| Formula | Symmetry | Case | experiment | Functional | Remark | Result |
|---|---|---|---|---|---|---|
| CN₂Tl₂ | P-1, no. 2 | - | - | the study of doping limits (r2SCAN+rVV10, against HSE06's band edges) | - | n-type Fermi-level pinning position below the conduction band edge 0.40 eV; p-type Fermi level limit above Ev 0.34 eV; max(n-type doping limit below CBM, p-type doping limit above VBM) 0.40 eV |
| Ag₂BeSiTe₄ | I-4, no. 82 | - | - | HSE06+D3 | - | computed lowest direct bandgap 2.03 eV; computed SOC-corrected band gap 1.61 eV; theoretical density 5.97 g/cm3; formation energy ΔEcp relative to the most competing phases 6 meV atom⁻¹ |
| Bi₃S₆Y | P2₁/m, no. 11 | neutral bismuth vacancy, Bi-rich | - | r2SCAN+rVV10 | - | defect formation energy 2.8 eV |
| Ba₈O₇₂Te₇TiW₁₆ | Cm, no. 8 | - | - | r2SCAN meta-GGA | - | volume 15 A^3/atom |
| Bi₄CsK₄ | C2/m, no. 12 | (100) facet | - | r2SCAN+rVV10 | perhaps lowered by a distortion | surface energy σ 0.3 J/m² |
| N₄ScTi₃ | Cmmm, no. 65 | - | - | r2SCAN meta-GGA | - | E_f -2.0 eV/atom |
| La8TaV7O32 | P1 | (100) surface | - | r2SCAN meta-GGA | - | surface energy σ 0.6 J/m² |
| LiNbO3-type ZnSnO3 | R3c | - | - | r2SCAN+rVV10 | - | magnetization M 0.0 μB per atom |
| 3R-S₂W | R3m, no. 160 | start: r²SCAN | optical gap 2.07 eV (3R) | GW (G0W0 from r2SCAN) | - | computed bandgap 1.6 eV |
| Cr8ZrMo7F48 | R-3 | - | - | r2SCAN+U | - | volume 13 A^3/atom |
| In₂Mg₄N | I4₁/amd, no. 141 | neutral nitrogen vacancy, N-rich | - | r2SCAN meta-GGA | - | defect formation energy 2.3 eV |
| sulvanite-type Cu₃TaTe₄ | - | neutral copper vacancy, Cu-rich | - | r2SCAN+rVV10 | - | defect formation energy 1.0 eV |
| Ca2Nb2O7 | P21/c | - | Ca2Nb2O7 (P21): density 4.39 g/cm³ | r2SCAN meta-GGA | - | theoretical density 3.57 g/cm3; formation energy ΔEcp relative to the most competing phases 114 meV atom⁻¹; cohesive energy Ec 6.44 eV/atom |
| Mg2MnWO6 | R3 | - | - | r2SCAN+U | - | E_f -2.6 eV/atom |
| Cs₂Pb₂Se₃ | C2/c, no. 15 | - | - | G0W0 from r2SCAN (with r2SCAN's spin-orbit coupling added) | - | computed minimum direct band gap (G0W0+SOC) 1.81 eV; computed G0W0+SOC direct–fundamental gap difference 0.11 eV |
| Ba₈O₂₄Ti₇Zr | I4mm, no. 107 | - | - | HSE06 hybrid DFT | - | computed bandgap 3.3 eV |
| Sr2InRuO6 | C2/m | (111) surface | - | r2SCAN meta-GGA | - | surface energy σ 1.3 J/m² |
| Co2AlGe2 | P-3m1 | - | - | r2SCAN meta-GGA | - | volume 13 A^3/atom |
| ClFRb | P4/mmm, no. 123 | - | - | r2SCAN+rVV10 | - | theoretical density 3.22 g/cm3; formation energy ΔEcp relative to the most competing phases 71 meV atom⁻¹; cohesive energy Ec 2.98 eV/atom |
| HgLa₃N | Pm-3m, no. 221 | (211) facet | - | r2SCAN meta-GGA | - | surface energy σ 0.9 J/m² |
| Hf₆InN | R-3, no. 148 | (3-2-12) facet | - | r2SCAN meta-GGA | - | vacuum work function 3.8 eV |
| HgMgSe₄Zn₂ | I-42m, no. 121 | - | - | r2SCAN+rVV10 | without LO-TO splitting | highest phonon wavenumber at q = 0 (without LO–TO splitting) 314 cm-1 |
| Bi₁₂Rh₄Sr | Im-3, no. 204 | (100) facet | - | r2SCAN+rVV10 | - | vacuum work function 4.2 eV |
| Y3Fe4GaO12 | I-42d | - | - | r2SCAN+U | - | shear modulus of elasticity 79 GPa; elastic modulus 205 GPa |